PW91 predicts that the (110) surface of Li2PdIn [F-43m] (6.7 Å film) has a near-Fermi-level density of states (DOS, window half-width ≈ 0.2 eV) of 0.520 states/eV per atom.
vdW-DF gives a (11-20)-oriented rhombohedral LaCo₂Ge surface [R-3m] (4.0 Å film) a near-Fermi-level density of states (DOS, window half-width ≈ 0.2 eV) of 0.936 states/eV per atom.
revPBE gives the (111) surface plane of awaruite (Ni₃Fe) (6.1 Å film) a near-Fermi-level density of states (DOS, window half-width ≈ 0.2 eV) of 0.922 states/eV per atom, a spin polarization ratio near the Fermi energy of -67.56 % and a largest local magnetic moment (spin contribution) of 3.018 μB.
LDA (VWN) predicts that a (010)-oriented FeB-type hafnium monosilicide surface [Pnma] (7.5 Å film) has a near-Fermi-level density of states (DOS, window half-width ≈ 0.2 eV) of 0.500 states/eV per atom.
PBE gives a (010)-oriented orthorhombic Ti₃WCN surface [Imm2] (6.4 Å film) a near-Fermi-level density of states (DOS, window half-width ≈ 0.2 eV) of 0.607 states/eV per atom.
LDA predicts that a (001)-oriented monoclinic LiAg₂ surface [P2/m] (20.2 Å film) has a near-Fermi-level density of states (DOS, window half-width ≈ 0.2 eV) of 0.298 states/eV per atom.
PBE+D3(BJ) predicts that a 2D form of 4Hb-tantalum diselenide (1 layer) has a near-Fermi-level density of states (DOS, window half-width ≈ 0.2 eV) of 0.608 states/eV per atom.
PBE predicts that a (001)-cut slab of niobium carbide (NbC) (about 11 Å thick, with Ti for the outermost Nb) has a near-Fermi-level density of states (DOS, window half-width ≈ 0.2 eV) of 0.424 states/eV per atom.